Simulation summary

According to DD-PBE0 on HSE06 geometries, a C dopant on an Al site in α-Al2O3 (charge +2, spin 1/2, about C1 symmetry, nucleus: Al with 6 O at 1.85 to 1.97 Å, 3.36 Å from the atom with the most spin) has a ²⁷Al nuclear quadrupole coupling constant (NQCC) of 2.01 MHz and an atomic spin population (Voronoi partitioning) of -0.001 electrons.